Computed values

* intermetallic MoRh2Al (space group P4/mmm, tetragonal): PBEsol atomic volume 13.7 Å^3/atom
* intermetallic TmAu2 (space group I4/mmm, tetragonal), (001) facet, 9.0 Å film: PBEsol avg. NN distance r_NN 2.954 Å, distance between the top and bottom atomic planes of the slab 7.469 Å, shortest interatomic distance d_min 2.935 Å
* intermetallic BaPdIn (space group C2/m, monoclinic), (010) facet, 4.7 Å film: PBEsol D(E) averaged from about 0.2 eV below to about 0.2 eV above E_F 0.624 states/eV per atom
* trigonal LiNbO3, As_Li center, 1 in 8: optB88-vdW largest local spin magnetic moment μ_spin 0.000 Bohr magnetons